| crystal | space group | case | functional | remark | result |
|---|---|---|---|---|---|
| tetragonal BaCrNiAs2 | I-4m2 | - | PBEsol+DMFT | - | maximum PM-phase persistent d-shell moment 2.238 μB; largest unscreened (instantaneous) d-shell local moment 2.950 μB |
| ZrCo2P2 | P-3m1 | - | PBEsol+DMFT | - | maximum PM-phase persistent d-shell moment 0.142 μB; largest unscreened (instantaneous) d-shell local moment 1.384 μB; quasiparticle mass enhancement 1.230 |
| tetragonal RuPt | P4/mmm | - | PBEsol+DMFT | - | maximum PM-phase persistent d-shell moment 0.247 μB; largest unscreened (instantaneous) d-shell local moment 1.620 μB; quasiparticle mass enhancement 1.201 |
| cubic Ba2RhTaO6 | Fm-3m | - | PBEsol+DMFT | - | maximum PM-phase persistent d-shell moment 0.020 μB; largest unscreened (instantaneous) d-shell local moment 1.016 μB |
| NaCrTiS4 | Cm | at 2.5 GPa | PBEsol+DMFT | - | maximum PM-phase persistent d-shell moment 3.017 μB; largest unscreened (instantaneous) d-shell local moment 3.256 μB |
| tetragonal CaMn2Si2N | I4/mmm | - | PBEsol+DMFT | not the ground state | maximum PM-phase persistent d-shell moment 1.775 μB; largest unscreened (instantaneous) d-shell local moment 2.541 μB; quasiparticle mass enhancement 4.415 |
| Z-phase TaCrN | P4/nmm | - | PBEsol+DMFT | - | maximum PM-phase persistent d-shell moment 0.135 μB; largest unscreened (instantaneous) d-shell local moment 1.873 μB; quasiparticle mass enhancement 1.195 |
| Mo2RhPt | P4/mmm | - | PBEsol+DMFT | - | maximum PM-phase persistent d-shell moment 0.121 μB; largest unscreened (instantaneous) d-shell local moment 1.773 μB; quasiparticle mass enhancement 1.129 |